DFT results

TlAuO2 (R-3m) by DFT-r2SCAN => formation energy -0.49 eV per atom
Ni2Mn3O8 (R-3m) by r²SCAN+U => volume 10.7 Å³ per atom
Ti3NbIn2N2 (P3m1), (01-11) surface by DFT (LDA) => surface energy 1.97 J/m²
Cu2GeTe2S (Cc) by r²SCAN+rVV10 => magnetic moment 0.00 μB per atom
Heusler YbAu2In by DFT-PBEsol => bulk modulus 91 GPa
rock-salt CaO (Fm-3m), (111) surface by the study of adsorption in HSE06 (starting from r²SCAN's structures) => adsorption energy of F by HSE06 -1.147 eV
NiSbS3 (C2/m) by r²SCAN+rVV10 => volume 20.0 Å³ per atom
pyrite-type copper diselenide(100) surface by DFT-r2SCAN => adsorption energy of whole H2O in r2SCAN -0.33 eV
ordered Ba0.75Sr0.25CrP2O8 (C2/m) by r²SCAN+U (remark: the magnetic order is undecided) => largest atomic moment 1.78 μB, magnetisation 0.15 T, lead of parallel spins over the best other order 0.0 meV per magnetic atom
ordered ZnTe0.75Se0.25 (P-43m) by an optimally tuned hybrid (PBE-based) => tuned share of exact exchange at short range 33.5 %, spread of the Wannier function that it's tuned on 3.54 Å²
pyrite-type CdS2 by DFT-HSE06 => computed least direct gap 2.45 eV, computed band gap with spin-orbit coupling 2.19 eV, density 4.58 g/cm³, energy above competing phases 86 meV/atom
Sr8Cu16O15Se (Fmm2) by DFT-HSE06 => computed band gap with spin-orbit coupling 3.07 eV, density 5.49 g/cm³, energy above competing phases 36 meV/atom